{"compound": "(0001)-oriented beta-Si3N4 with surface concentrations of 6.0 NH2/nm2 and 6.0 NH/nm2", "system": "reaction N-SiH2(NHtBu)* + H → N-SiH2* + tBuNH2 (ligand's removal by a hydrogen atom; following N-H* + SiH2(NHtBu)2 → N-SiH2(NHtBu)* + tBuNH2; the grafted Si is bonded to one NH of the surface), periodic cell with a 1.50 nm² cross section", "method": "HSE06-D3(BJ)//r²SCAN+rVV10 with a CCSD(T) cluster correction", "remark": "not checked against measurements; includes a rearrangement after desorption; the saddle covers only part of the step", "overall barrier (largest rise from any state to a later one, desorption included) [eV]": 0.57}